Computed values

Formula; Case; Theory; Remark; ω_harm [cm^-1]
α-cristobalite SiO2(101) with 4.9 single silanols per nm²; "band of the Si-O stretch of O bonded to Hf and Si (mixed with the bend of OH bonded to Hf and Si; one mode per cell) at the reacting site after the step O-HfCl2(OH)* + H2O → O-HfCl(OH)2* + HCl (earlier: HfCl4 binds at O-H and loses Cl as HCl, then H2O replaces the grafted group's Cl with OH, releasing HCl), 1.6 nm² cell"; rev-vdW-DF2; "such values missed their lab check in r2SCAN+rVV10; the product may have lower forms"; 991